Computed values

PbMgSe2 in P3m1, no. 156, with the lattice vectors of PbCdSe2 | TASK | hole mass (harmonic mean over directions) 1.052 m_e
Hf3VCN3 in Amm2 | DFT (PBE) | volume 11 Å³ per atom
Y3InGa3AlN8 in Pm, no. 6, ε_[001] = +2%, uniaxial | PET-OMAD-S+D3(BJ) (machine-learned potential) | volume 14 Å³ per atom
Ta6GeSi in Pm-3, no. 200, (001)-plane biaxial strain: +2% | DFT (PBEsol) | density of states within about 0.2 eV of the Fermi level 1.019 states/eV per atom | energy relative to the unstrained cell 15.16 meV/atom | mean in-plane stress, positive in tension 7.375 GPa